Computed values

Co_2 cluster adsorbed on Ti(0001), best structure from the search, no reaction with the substrate; r2SCAN+rVV10 (remark: this method missed its lab check; the slab's magnetism may be an artefact; its magnetic state differs between methods; the reference is hcp Co, though this method puts fcc lower); energy per atom relative to the bulk metal: 0.51 eV
a 2-atom Ti cluster on Si(111), with one CH3 on each top Si atom, lowest form found, unreacted with the surface; DFT (PBEsol) (remark: the same calculation in r2SCAN+rVV10 missed its lab check; may include a change of the surface itself; an atom lies within the surface; rests on an intact structure that is metastable against reacting with the surface; the flat form isn't level); energy per atom relative to the bulk metal: 2.86 eV; binding energy per atom against free atoms (positive if bound): 2.97 eV
Pt6 on S-deficient monolayer MoS₂ (freestanding, one S vacancy per 16 top S sites), best structure from the search, no reaction with the substrate; rev-vdW-DF2 (remark: the same calculation in r2SCAN+rVV10 missed its lab check); energy per atom relative to the bulk metal: 1.33 eV
a 5-atom Al cluster on bare β-Si3N4(0001), lowest form found, unreacted with the surface; r2SCAN+rVV10 (remark: this method missed its lab check; the surface is metastable, as it has a lower form); energy per atom relative to the bulk metal: -0.76 eV; binding energy per atom against free atoms (positive if bound): 4.50 eV; energy to split into adsorbed clusters of 3 and 2 atoms: -0.45 eV
Ta cluster (n = 6) deposited on α-cristobalite SiO₂(101) with 4.9 Q³ (single) silanols per nm², best structure from the search, no reaction with the substrate; DFT (PBEsol) (remark: the same calculation in r2SCAN+rVV10 missed its lab check; may include a change of the surface itself; rests on an intact structure that is metastable against reacting with the surface; a cluster changed between flat and heaped in this method; the flat form isn't level); energy per atom relative to the bulk metal: 2.98 eV; binding energy per atom against free atoms (positive if bound): 5.95 eV; energy to split into adsorbed clusters of 4 and 2 atoms: 6.24 eV; energy to split into adsorbed clusters of 3 and 3 atoms: 7.29 eV
Al_5/m-HfO₂(1̄11) (clean surface), best structure from the search, no reaction with the substrate; DFT (PBEsol) (remark: the same calculation in r2SCAN+rVV10 missed its lab check); energy per atom relative to the bulk metal: 0.84 eV; binding energy per atom against free atoms (positive if bound): 2.97 eV; energy to split into adsorbed clusters of 3 and 2 atoms: 1.54 eV
Pd_4 cluster adsorbed on Ta(110), best structure from the search, no reaction with the substrate; r2SCAN+rVV10 (remark: this method missed its lab check; this method wrongly makes the bulk metal magnetic); energy per atom relative to the bulk metal: -1.07 eV
a 6-atom W cluster on monolayer MoTe2, lowest form found, unreacted with the surface; DFT (PBEsol) (remark: the same calculation in r2SCAN+rVV10 missed its lab check; rests on an intact structure that is metastable against reacting with the surface); energy per atom relative to the bulk metal: 3.24 eV; binding energy per atom against free atoms (positive if bound): 5.90 eV; energy to split into adsorbed clusters of 4 and 2 atoms: 6.58 eV; energy to split into adsorbed clusters of 3 and 3 atoms: 7.17 eV
monolayer WSe₂ with an adsorbed W_5 cluster, best structure from the search, no reaction with the substrate; r2SCAN+rVV10 (remark: this method missed its lab check); energy per atom relative to the bulk metal: 3.86 eV; binding energy per atom against free atoms (positive if bound): 4.49 eV
Mo_4 cluster on the clean Ti-terminated TiN(111) surface, best structure from the search, no reaction with the substrate; RPBE (remark: the same calculation in r2SCAN+rVV10 missed its lab check; the slab's magnetism may be an artefact); energy per atom relative to the bulk metal: 0.84 eV; binding energy per atom against free atoms (positive if bound): 4.81 eV; energy to split into adsorbed clusters of 2 and 2 atoms: 0.63 eV
4-atom iridium nucleus on the clean RuO₂(110) surface, best structure from the search, no reaction with the substrate; RPBE (remark: the same calculation in r2SCAN+rVV10 missed its lab check; the slab's magnetism may be an artefact); energy per atom relative to the bulk metal: 1.81 eV; binding energy per atom against free atoms (positive if bound): 4.72 eV
5-atom Ag cluster on the bare, p(2×2)-reconstructed Ge(100) surface with buckled dimers, best structure from the search, no reaction with the substrate; r2SCAN+rVV10 (remark: this method missed its lab check); energy per atom relative to the bulk metal: 0.47 eV; binding energy per atom against free atoms (positive if bound): 2.71 eV; energy to split into adsorbed clusters of 3 and 2 atoms: 0.65 eV
Pd 2-atom cluster on the bare (001) face of tetragonal W₂N (β-Mo₂N-type), best structure from the search, no reaction with the substrate; RPBE (remark: the same calculation in r2SCAN+rVV10 missed its lab check; rests on an intact structure that is metastable against reacting with the surface; this method wrongly makes the bulk metal magnetic; the flat form may be barely stable, or a saddle; the surface is metastable, as it has a lower form); energy per atom relative to the bulk metal: 0.02 eV
a 4-atom Ta cluster on bare AlN(10-10), lowest form found, unreacted with the surface; DFT (PBEsol) (remark: the same calculation in r2SCAN+rVV10 missed its lab check; the flat form isn't level); energy per atom relative to the bulk metal: 2.17 eV; binding energy per atom against free atoms (positive if bound): 6.76 eV
Co_6 cluster adsorbed on Ir(111), best structure from the search, no reaction with the substrate; r2SCAN+rVV10 (remark: this method missed its lab check; a larger cell may hold a lower, longer shape; the reference is hcp Co, though this method puts fcc lower); energy per atom relative to the bulk metal: 0.45 eV
Co_2 cluster adsorbed on Ru(0001), best structure from the search, no reaction with the substrate; r2SCAN+rVV10 (remark: this method missed its lab check; the reference is hcp Co, though this method puts fcc lower); energy per atom relative to the bulk metal: 0.77 eV